Simulation summary

Formula  Space group  Method  E_onset (α = 10 μm⁻¹) [eV]  R(589 nm) [%]  Index of refraction n for 589 nm light  Extinction coefficient k at 589 nm  Index of refraction n for 193 nm light  Extinction coefficient k at 193 nm
LuScTa2N4O2  Fmm2  r²SCAN+rVV10  2.337  31.00  3.496  0.229  1.891  1.624